Within LAK + defect scattering theory, a Mg_Si center in nickel monosilicide (space group Pnma) (remark: not checked against measurements) is found to have a residual resistivity in the dilute limit (averaged over directions) of 6.39 μΩ cm per at.%.